## Sr2MgRh4Ge3 (space group P-4m2, No. 115), neutral Ge-on-Rh antisite (Ge_Rh) (site 2 of 3), 30-atom cell
HSE06 results
DOS within ~0.4 eV of EF: 0.358 states/eV per atom

## ordered ZrIn0.5Al0.5 (space group P4/mmm, No. 123)
r²SCAN results
remark: doubtful: the average over energy may be far from the value at the Fermi level itself, and can even change the other way
DOS within ~0.4 eV of EF: 0.625 states/eV per atom

## Sn4S3Se3Te2 (space group Pm, No. 6), neutral Sn-on-Te antisite (Sn_Te) (site 2 of 2), 24-atom cell
HISS results
DOS within ~0.4 eV of EF: 0.165 states/eV per atom

## SnGe2Si4 (space group P1), Ga substituting for Ge (site 3 of 4), 1 in 8
HSE06 results
DOS within ~0.4 eV of EF: 0.056 states/eV per atom

## V4CP2N (space group P-3m1, No. 164), neutral N vacancy (Vac_N), 32-atom cell
LDA results
DOS within ~0.4 eV of EF: 0.555 states/eV per atom

## D03-ordered Fe3Al, neutral Al-on-Fe antisite (Al_Fe) (next to 8 Fe), 32-atom cell
PBEsol results
DOS within ~0.4 eV of EF: 1.111 states/eV per atom
DOS spin polarization near EF: -21.67 %
net μ_spin per cell: 41.69 Bohr magnetons
largest on-site spin moment: 2.376 Bohr magnetons

## TiCo2Al (space group P4/mmm, No. 123), substitutional Zr impurity at the Ti site (Zr_Ti), 1 in 8
optPBE-vdW results
DOS within ~0.4 eV of EF: 0.686 states/eV per atom
DOS spin polarization near EF: 20.15 %
net μ_spin per cell: 6.344 Bohr magnetons
largest on-site spin moment: 0.475 Bohr magnetons

## TiCoAl4 (space group Amm2, No. 38)
r²SCAN results
DOS within ~0.4 eV of EF: 0.532 states/eV per atom

## MgMn2Pd5 (space group C2/m), Zn substituting for Pd (next to 2 Mg, 4 Mn and 6 Pd), 1 in 20
r2SCAN+rVV10 results
DOS within ~0.4 eV of EF: 0.360 states/eV per atom
DOS spin polarization near EF: 0.93 %
net μ_spin per cell: 0.210 Bohr magnetons
largest on-site spin moment: 4.203 Bohr magnetons

## MnPd14Ga (space group P4/mmm)
HLE17 results
DOS within ~0.4 eV of EF: 0.986 states/eV per atom
DOS spin polarization near EF: -11.08 %
largest on-site spin moment: 4.379 Bohr magnetons

## MgHf4In5 (space group P4/mmm), neutral In-on-Mg antisite, 40-atom cell
r²SCAN results
DOS within ~0.4 eV of EF: 0.524 states/eV per atom

## MgLaSn2 (space group I-42m, No. 121)
N12 results
DOS within ~0.4 eV of EF: 0.401 states/eV per atom

## ScRhIn5 (space group P4/mmm, No. 123), substitutional Nb impurity at the Sc site (Nb_Sc), 1 in 4
PBEsol results
DOS within ~0.4 eV of EF: 0.401 states/eV per atom

## Ag6Cu5Al (space group Amm2), neutral Cu vacancy (next to 4 Ag and 8 Cu), 36-atom cell
PBEsol results
DOS within ~0.4 eV of EF: 0.314 states/eV per atom

## NbMoCr4 (space group F-43m), W substituting for Mo, 1 in 4
HSE06 results
DOS within ~0.4 eV of EF: 0.879 states/eV per atom

## BaAg2Al (space group P63/mmc), In substituting for Ag, 1 in 16
r2SCAN-L results
DOS within ~0.4 eV of EF: 0.562 states/eV per atom